In-Zn-O in the amorphous phase (In:Zn at. ratio 1:3), In atom (bonded to 4 O; to 5 O without the defect; 3.31 Å from the defect) at interstitial H (charge +1; as a hydroxyl; nearest metals Zn at 2.3 Å, Zn at 2.4 Å, Zn at 2.5 Å, Zn at 2.8 Å and In at 3.3 Å); LAK on r²SCAN geometries (remark: such values missed their lab check, which had only other elements; a learned potential made the glass; includes a lasting rearrangement of the glass); indium-115 quadrupolar coupling C_Q: -238 MHz